Computed values

| compound | space group | system | method | result | experimental value |
|---|---|---|---|---|---|
| rhombohedral FeAgCs2F6 | R-3m | - | r2SCAN+U | cell volume per atom 18.3 Å^3/atom | - |
| orthorhombic Li3NaN4 | Pmma | nonmagnetic calculation | r²SCAN | enthalpy of formation -0.28 eV atom⁻¹ | - |
| monoclinic CuCsF3 | C2/c | - | r2SCANh | electronic band gap (r2SCANh hybrid meta-GGA) 3.50 eV; Eg,dir − Eg (r2SCANh) 0.00 eV | - |
| orthorhombic Ga3RhEu | Cmcm | - | r²SCAN | modulus of elasticity in shear 41.6 GPa; E 108 GPa | - |
| monoclinic Al8Ti5 | C2/m | - | r²SCAN | cell volume per atom 16.1 Å^3/atom | - |
| tetragonal PrOI | P4/nmm | - | rev-vdW-DF2 | enthalpy of formation -2.77 eV atom⁻¹ | - |
| YNiO3 | P21/c | - | HSE | calculated lowest direct bandgap 2.06 eV; crystallographic density Dx 6.18 g/cm3 | - |
| monoclinic NbBa2Te4 | P21/m | - | r2SCAN+rVV10 | calculated Eg 0.00 eV | - |
| CrMn3N | P4/mmm | - | GGA-PBE | enthalpy of formation -0.17 eV atom⁻¹ | - |
| hexagonal PbPdLa | P-62m | - | r²SCAN | modulus of elasticity in shear 35 GPa; E 93 GPa | - |
| rhombohedral Cd2OsC6N6 | R-3 | - | r²SCAN | magnetization M 0.00 μB/atom | - |
| orthorhombic Ru2Ta3Si3 | Cmcm | - | GGA-PBE | crystallographic density Dx 11.38 g/cm3; ΔE vs. competing phases 58 meV/atom; cohesive energy 7.03 eV atom⁻¹; DOS at EF 0.49 per eV per atom | - |
| orthorhombic MnBr2 | Pna21 | - | r2SCAN+U+rVV10 | maximum local magnetic moment 4.41 μB; saturation magnetization 0.00 T; magnetic energy difference ΔE = E_other − EFM (lowest-energy other order) -37.1 meV per magnetic atom | MnBr2 (trigonal, P-3m1): ordered moment 5 μB (for Mn, 1.35 K) |
| YRh3 | R-3m | - | GGA-PBE | magnetization M 0.00 μB/atom | - |
| orthorhombic Rb2S3 | Cmc21 | - | r2SCAN+rVV10 | calculated lowest direct bandgap 1.64 eV | - |
| Cs2CoVF6 | Pmma | - | r2SCAN+U | enthalpy of formation -2.83 eV atom⁻¹ | - |
| Rb2NaCrF5 | I4/mmm | - | r2SCAN+U+rVV10 | crystallographic density Dx 3.87 g/cm3 | - |
| rhombohedral Ni3LiO6 | R3 | - | r2SCAN+U | crystallographic density Dx 5.19 g/cm3 | - |
| monoclinic RuRb4O5 | C2 | - | HSE | enthalpy of formation -1.25 eV atom⁻¹ | - |
| orthorhombic Ba2LiSi3 | Fmmm | - | GGA-PBE | enthalpy of formation -0.44 eV atom⁻¹ | - |
| fcc Ca | Fm-3m | - | r²SCAN | magnetization M 0.00 μB/atom | - |
| Cu2MgO4 | Imma | - | r²SCAN | enthalpy of formation -1.18 eV atom⁻¹ | - |
| trigonal Y3Na3C2Cl4 | P-3m1 | - | r²SCAN | modulus of elasticity in shear 36 GPa; E 89 GPa | - |
| rhombohedral Al3Co3FeTi | R3m | - | GGA-PBE | crystallographic density Dx 6.28 g/cm3; ΔE vs. competing phases 15 meV/atom; cohesive energy 5.01 eV atom⁻¹; DOS at EF 0.29 per eV per atom | - |